Simulation summary

compound  space group  functional  calculated band gap [eV]
Ag2 Cd1 Se2 Si1 Te2  C2  G0W0 with spin-orbit coupling  1.29